| Compound | Method | Zero-field splitting D [MHz] | Rhombic fine-structure parameter E [MHz] | Isotropic part of the ¹³C hyperfine tensor at C1 [MHz] |
|---|---|---|---|---|
| NV⁻ center in 3C-SiC with two Sn cap atoms and C at the side site under (+2, +2, −2)% strain | PBE (216 sites) | 569.5 | 273 | 49.3 |